First-principles data

3C-SiC in F-43m, W_C center, RTA at 300 K, 1×10²⁰ cm⁻³ defects in the +2 charge state, W displaced from the lattice site on relaxation, without phonon–carrier scattering | PBEsol (partly with r²SCAN force constants) + T-matrix and Boltzmann transport (remark: the same calculation in r2SCAN missed its lab check on dopants that give free carriers; the defect's scattering is probably a little low; may not be converged in the phonon mesh; from a small supercell, whose images affect the defect strongly) | phonon frequency f_50 at 50% of the accumulated κph: 2.6 THz | phonon mean free path (MFP) at which cumulative κ reaches 50% of the total: 170 nm